DFT results

At the TASK level, N_Si near the nitrided SiO2/4H-SiC(11-20) heterointerface (2.3 Å into the 4H-SiC from interface 1) (remark: one site in one model; includes a wider rearrangement of the stack; the same calculation in HSE06 missed its lab check) shows a (+1/0) charge transition level above the VBM of 4H-SiC of 1.55 eV.